DD-r2SCAN run on monoclinic HfO2, substitutional bromine impurity at the oxygen site, on O bonded to 3 Hf at 2.08 Å on average, magnetization 0 μB per cell at charge +1 and 1 μB per cell at charge 0 (remark: the host also self-traps holes; such values missed their lab check) finished: emission FWHM at 0 K for hole capture in charge state 0 = 0.53 eV
DFT-HSE06 run on 4H-SiC (P63mc), substitutional rhodium impurity at the silicon site, at the h site of Si, total magnetic moment 2 μ_B for q = -1 and 3 μ_B for q = -2 (remark: such values missed their lab check) finished: emission FWHM at 0 K for hole capture in charge state -2 = 0.34 eV
DFT-r2SCAN run on β-Ga2O3 (C2/m), W on Ga's site, on the Ga site with 6 O neighbours at a mean 2.00 Å, net spin 1 μB at charge +2 and 2 μB at charge +1 (remark: the host also self-traps holes; such values missed their lab check) finished: emission FWHM at 0 K for hole capture in charge state +1 = 0.53 eV
DFT-r2SCAN run on Si, iron at an interstitial site, spin magnetic moments of 3 and 2 μB in charge states +1 and 0, respectively (remark: this level is far from its measurements; such values missed their lab check) finished: luminescence band width at 0 K for capture of an electron by the defect with charge +1 = 0.10 eV
DFT-HSE06 run on β-Si3N4, interstitial nitrogen, spin state with total moment 1 μB for defect charge -2 and 0 μB for defect charge -3, metastable form of the defect at charge -3 (remark: one charge is never the lowest (negative U); such values missed their lab check) finished: emission FWHM at 0 K for hole capture in charge state -3 = 0.68 eV
DD-r2SCAN run on low quartz (SiO2), substitutional copper impurity at the silicon site, spin magnetic moments of 3 and 2 μB in charge states 0 and -1, respectively (remark: such values missed their lab check) finished: emission FWHM at 0 K for hole capture in charge state -1 = 0.61 eV
HISS run on GaN, nitrogen-on-gallium antisite defect, spin magnetic moments of 1 and 2 μB in charge states -1 and -2, respectively (remark: the spin is unsure; such values missed their lab check) finished: emission FWHM at 0 K for hole capture in charge state -2 = 0.52 eV
DD-r2SCAN run on cubic Y2O3 (Ia-3), vacancy of O, net spin 0 μB at charge 0 and 1 μB at charge -1 (remark: the host also self-traps holes; such values missed their lab check) finished: emission FWHM at 0 K for hole capture in charge state -1 = 0.48 eV
HISS run on GaAs, substitutional phosphorus impurity at the gallium site, spin magnetic moments of 0 and 1 μB in charge states +2 and +1, respectively (remark: such values missed their lab check) finished: luminescence band width at 0 K for capture of an electron by the defect with charge +2 = 0.15 eV, emission FWHM at 0 K for hole capture in charge state +1 = 0.16 eV
DFT-r2SCAN run on sapphire (Al2O3), vacancy on the aluminum sublattice, spin state with total moment 2 μB for defect charge -1 and 1 μB for defect charge -2, metastable form of the defect at charge -1 (remark: less sure for a partly filled level; such values missed their lab check) finished: luminescence band width at 0 K for capture of an electron by the defect with charge -1 = 0.55 eV